DFT results

Task: estimate the PBEsol+SOC result for Gd substituting for Lu in scheelite-type LuVO4 [I41/a] (1 in 4).
Answer: total magnetic moment per cell 6.954 μB, maximum atom-resolved spin moment 6.740 μB and magnitude of the largest atomic orbital magnetic moment 0.014 μB

Task: estimate the hybrid DFT (HSE06) result for Al substituting for Zn (next to 5 Pd, 1 Ti and 8 Zn) in TiPd2Zn3 [P4mm] (1 in 12) (remark: doubtful).
Answer: total magnetic moment per cell 5.225 μB

Q: What does DFT-LDA give for P at the O position (P_O) in α-AgAlO2 (site fraction 1/26)?
A: The total magnetic moment per cell is 1 μB and the maximum atom-resolved spin moment is 0.671 μB.

Q: What does DFT (PBEsol) give for Al at the Ag position (Al_Ag) in AgBC4N4 [#215] (site fraction 1/4)?
A: The total magnetic moment per cell is 2 μB and the maximum atom-resolved spin moment is 0.084 μB.

Q: What does r2SCAN+rVV10 give for a neutral Mn-on-Ca antisite (Mn_Ca) in Ca2MnN4W [#31] (32-atom supercell)?
A: The total magnetic moment per cell is 5 μB and the maximum atom-resolved spin moment is 4.146 μB.

Q: What does PBEsol+D3 give for Ge at the Bi position (Ge_Bi) in Ba2BiLuO6 [#12] (site fraction 1/4)?
A: The total magnetic moment per cell is 0.999 μB and the maximum atom-resolved spin moment is 0.162 μB.

Task: estimate the mBEEF result for Fe at the Ir position (Fe_Ir) (site 1 of 2) in Ir2P2Sr [#145] (site fraction 1/18) (remark: doubtful: the run may have ended in a false, metastable or unconverged electronic or spin state).
Answer: total magnetic moment per cell 0.373 μB and maximum atom-resolved spin moment 0.291 μB

Task: estimate the DFT (r2SCAN) result for Zn at the Bi position (Zn_Bi) in rhombohedral BiFeO3 [#161] (site fraction 1/6).
Answer: total magnetic moment per cell 1 μB and maximum atom-resolved spin moment 3.921 μB

Q: What does DFT (PBEsol) give for P at the O position (P_O) (5-fold site) in Ba2LaNbO6 [#12] (site fraction 1/24)?
A: The total magnetic moment per cell is 1 μB and the maximum atom-resolved spin moment is 0.454 μB.

Task: estimate the WC result for Sb at the Ge position (Sb_Ge) in GeLi2MgS4 [#82] (site fraction 1/5).
Answer: total magnetic moment per cell 1 μB and maximum atom-resolved spin moment 0.118 μB

Q: What does BLYP give for Cd at the Si position (Cd_Si) in N2OSi2 [#36] (site fraction 1/16)?
A: The total magnetic moment per cell is 2 μB and the maximum atom-resolved spin moment is 0.630 μB.

Task: estimate the r2SCAN+rVV10 result for a neutral Ni vacancy (V_Ni) in As2Ni2O8Sr [#148] (52-atom supercell).
Answer: total magnetic moment per cell 12 μB and maximum atom-resolved spin moment 1.627 μB

Task: estimate the DFT-LDA result for a neutral Cl interstitial in Cs2RbAlCl6 [Fm-3m] (30-atom cell).
Answer: total magnetic moment per cell 1 μB and maximum atom-resolved spin moment 0.531 μB

Task: estimate the DFT (r2SCAN) result for Pt at the Ag position (Pt_Ag) (site 1 of 2) in Ag2S3Si [#9] (site fraction 1/12).
Answer: total magnetic moment per cell 1 μB and maximum atom-resolved spin moment 0.421 μB

Task: estimate the SOGGA11 result for a neutral As vacancy (V_As) (7-fold site) in As3Ba2Cd2 [#12] (42-atom supercell) (remark: doubtful: the moment doesn't fit the electron count, so bands are partly filled on this k-mesh).
Answer: total magnetic moment per cell 0.532 μB and maximum atom-resolved spin moment 0.014 μB

Task: estimate the r2SCAN+D3(BJ) result for Ta at the Hf position (Ta_Hf) (next to 3 S and 3 Se) in Hf2SSe3 [#156] (site fraction 1/8) (remark: doubtful).
Answer: total magnetic moment per cell 0.997 μB and maximum atom-resolved spin moment 0.493 μB

Task: estimate the vdW-DF-C09 result for Co at the Hf position (Co_Hf) in cotunnite HfO2 [#62] (12.5% Co doping).
Answer: total magnetic moment per cell 3.013 μB and maximum atom-resolved spin moment 2.310 μB

Q: What does BEEF-vdW give for O at the F position (O_F) (next to 6 F and 3 La) in F3La [#165] (site fraction 1/54)?
A: The total magnetic moment per cell is 0.999 μB and the maximum atom-resolved spin moment is 0.722 μB.

Task: estimate the MVS result for a neutral Br vacancy (next to 3 Cs and 3 K) in CsK2Br3 [P-3m1] (24-atom cell).
Answer: total magnetic moment per cell 1.041 μB and maximum atom-resolved spin moment 0.013 μB

Q: What does BLYP give for Ru substituting for Ga (site 2 of 2) in In5Ga2P7 [R3m] (1 in 6)?
A: The total magnetic moment per cell is 0.985 μB and the maximum atom-resolved spin moment is 0.473 μB.

Q: What does DFT (r2SCAN) give for Sr at the K position (Sr_K) in KNaO6Ru2 [#15] (site fraction 1/4) (remark: not the ground state; doubtful: two programs disagree under PBEsol)?
A: The total magnetic moment per cell is 7 μB.

Task: estimate the DD-r2SCANH result for Cl at the Se position (Cl_Se) (site 4 of 5) in AlGa7Se5Te3 [#156] (6.67% Cl doping) (remark: doubtful).
Answer: total magnetic moment per cell 1 μB

Q: What does DFT (PBEsol) give for P substituting for O in AcOH [R-3m] (1 in 8)?
A: The total magnetic moment per cell is 1 μB and the maximum atom-resolved spin moment is 0.420 μB.

Task: estimate the WC result for P at the O position (P_O) (site 1 of 3) in Ba2Lu2O5 [#46] (site fraction 1/20).
Answer: total magnetic moment per cell 1 μB and maximum atom-resolved spin moment 0.671 μB

Task: estimate the r2SCAN+rVV10 result for a neutral Ta-on-vanadium antisite (Ta_V) in O4TaV [#12] (36-atom supercell).
Answer: total magnetic moment per cell 12 μB and maximum atom-resolved spin moment 1.884 μB

Q: What does r2SCAN+rVV10 give for Sb substituting for Mo (site 2 of 3) in TaMo3Se6Te2 [P3m1] (1 in 9) (remark: doubtful)?
A: The total magnetic moment per cell is 1.974 μB.

Task: estimate the r2SCAN+D3(BJ) result for Cl at the F position (Cl_F) in CuF4Sr [#140] (site fraction 1/16).
Answer: total magnetic moment per cell 4 μB and maximum atom-resolved spin moment 0.787 μB

Q: What does DFT (PBEsol) give for B at the C position (B_C) in C4CoHgN4S4 [#82] (25% B doping)?
A: The total magnetic moment per cell is 4 μB and the maximum atom-resolved spin moment is 2.452 μB.

Task: estimate the DFT (PBEsol) result for a neutral native N interstitial (N_i) in Al2GaN3 [#129] (48-atom supercell) (remark: doubtful).
Answer: total magnetic moment per cell 0.250 μB and maximum atom-resolved spin moment 0.069 μB

Q: What does DFT (PBEsol) give for C at the N position (C_N) (site 3 of 3) in Al3In2N5 [#119] (site fraction 1/25)?
A: The total magnetic moment per cell is 1 μB and the maximum atom-resolved spin moment is 0.337 μB.

Task: estimate the DFT (r2SCAN) result for Sb at the Ge position (Sb_Ge) in Cl3GeK [#11] (site fraction 1/6).
Answer: total magnetic moment per cell 1 μB and maximum atom-resolved spin moment 0.233 μB

Q: What does DFT (r2SCAN) give for Os substituting for Fe in FeCo4Ga3 [P4/mmm] (1 in 4) (remark: doubtful)?
A: The total magnetic moment per cell is 24.57 μB.